Computed values

r2SCAN+rVV10 gives C₁₇H₁₇NO₂S (P2₁) a mean Bader basin volume (C) of 9.7 Å³, a mean Bader basin volume (H) of 5.9 Å³, a mean Bader basin volume (O) of 16.1 Å³, a mean Bader basin volume (N) of 13.4 Å³ and a mean Bader basin volume (S) of 24.7 Å³. r2SCAN+rVV10 gives AuMnTe₂ (P2₁/m) a mean Bader basin volume (Mn) of 12.7 Å³, a mean Bader basin volume (Au) of 31.5 Å³ and a mean Bader basin volume (Te) of 33.8 Å³. r²SCAN gives InIrRhZr (F-43m) a mean Bader basin volume (Zr) of 12.5 Å³, a mean Bader basin volume (Rh) of 18.6 Å³, a mean Bader basin volume (Ir) of 22.1 Å³ and a mean Bader basin volume (In) of 15.2 Å³. r2SCAN+rVV10 predicts that C₇H₆AgN₅ (P2₁/c) has a mean Bader basin volume (Ag) of 22.8 Å³, a mean Bader basin volume (C) of 9.8 Å³, a mean Bader basin volume (N) of 12.5 Å³ and a mean Bader basin volume (H) of 5.3 Å³. r²SCAN predicts that IrRhZr₄ (I422) has a mean Bader basin volume (Zr) of 17.7 Å³, a mean Bader basin volume (Rh) of 23.7 Å³ and a mean Bader basin volume (Ir) of 26.6 Å³. r²SCAN gives Ca2CoGa3 (P63/mmc) a mean Bader basin volume (Ca) of 13.9 Å³, a mean Bader basin volume (Co) of 18.4 Å³ and a mean Bader basin volume (Ga) of 22.1 Å³. r²SCAN predicts that AlGa₁₂Zn₇ (R-3) has a mean Bader basin volume (Zn) of 16.5 Å³, a mean Bader basin volume (Ga) of 18.7 Å³ and a mean Bader basin volume (Al) of 10.6 Å³. r²SCAN gives Re₃U₂Si₅ (P4/mnc) a mean Bader basin volume (U) of 19.7 Å³, a mean Bader basin volume (Re) of 18.3 Å³ and a mean Bader basin volume (Si) of 14.2 Å³.